Computed values

CdCN$_2$ in I$\bar{4}$m2, no. 119
functional: RPA@r2SCAN
formation energy per atom: 0.18 eV/atom

ordered ScTe$_{0.5}$S$_{0.5}$ in R3m, no. 160
functional: LDA
formation energy per atom: -1.74 eV/atom

GaAl2As2P in Cm
functional: PET-OMat-S (machine-learned potential)
formation energy per atom: -0.47 eV/atom

WMoRuNi intermetallic in Pmmm, no. 47
functional: PBEsol
formation energy per atom: -0.02 eV/atom

Co$_3$V$_2$O$_8$ (cobalt vanadium oxide) in P$\bar{1}$, no. 2
functional: OFR2
remark: doubtful: it includes the strain energy of another functional's geometry
formation energy per atom: -1.71 eV/atom

Y3PBi2 in P-3m1
functional: HSE06
formation energy per atom: -1.34 eV/atom

RbAu2PSe4 in I222
functional: WC
formation energy per atom: -0.32 eV/atom

VSnSSe$_3$ in Cm, no. 8
functional: rVV10
remark: doubtful: it relaxed to a cell whose proportions differ from the given one's by over 8%
formation energy per atom: -0.46 eV/atom

In2Al2GaN4As in Imm2
functional: PBEsol
formation energy per atom: -0.46 eV/atom

ZnIn4P4S in R3m
functional: LDA
remark: doubtful: it includes the strain energy of another functional's geometry
formation energy per atom: -0.31 eV/atom

Ti2PtIrCu2Al2 in P-4m2
functional: PBEsol
formation energy per atom: -0.69 eV/atom

Al$_7$N$_2$P$_5$ in R3m, no. 160
functional: SevenNet-l3i5 (machine-learned potential)
formation energy per atom: -0.61 eV/atom

CaAsO$_2$Cl in P2$_1$/m, no. 11
functional: SevenNet-0 (machine-learned potential)
formation energy per atom: -2.05 eV/atom

ordered Mg$_{0.4}$Hg$_{0.2}$Zn$_{0.4}$Se in I$\bar{4}$m2, no. 119
functional: r2SCAN
formation energy per atom: -0.96 eV/atom

Pb$_6$ZnS$_2$Se$_5$ in R3m, no. 160
functional: PBEsol
formation energy per atom: -0.35 eV/atom

Ba$_2$La$_4$SO$_7$ in R3m, no. 160
functional: r2SCAN
formation energy per atom: -3.27 eV/atom

Y$_2$HfP$_3$ (yttrium hafnium phosphide) in I4/mmm, no. 139
functional: PBEsol
remark: doubtful: two programs disagree under PBEsol
formation energy per atom: -1.54 eV/atom

Sn5Ge3Si2 in R3m
functional: r2SCAN+rVV10
remark: doubtful: it includes the strain energy of another functional's geometry
formation energy per atom: 0.16 eV/atom

Al3As2Sb in P3m1
functional: PBEsol
formation energy per atom: -0.30 eV/atom

YGaGe2 in P4/mmm
functional: MACE-MPA-0 (machine-learned potential)
formation energy per atom: -0.46 eV/atom

Cs$_2$SeF$_2$Br$_2$Cl$_2$ in Fmmm, no. 69
functional: PBEsol
formation energy per atom: -1.54 eV/atom

Nb$_2$MoZn intermetallic in P4/mmm, no. 123
functional: r2SCAN+rVV10
formation energy per atom: -0.09 eV/atom

CdIn$_2$SiO$_6$ in R$\bar{3}$, no. 148
functional: SevenNet-l3i5 (machine-learned potential)
formation energy per atom: -1.68 eV/atom

AuSn$_2$ intermetallic in Fm$\bar{3}$m, no. 225
functional: rSCAN
remark: doubtful: it includes the strain energy of another functional's geometry
formation energy per atom: -0.02 eV/atom
measured: AuSn2 (ε, orthorhombic, Pbca): formation enthalpy -42.5 kJ/mol